Computed values

compound  symmetry  system  theory  result
ordered In0.5Al0.25Ga0.25P0.5As0.5  Fmm2  -  HSEsol  computed widest gap in the density of states around E_F 1.409 eV; computed occupied-unoccupied gap 1.409 eV
CoPdNi  I4mm  (110) surface, 9.2 Å film  EAM (force field)  E_surf 1.77 J/m²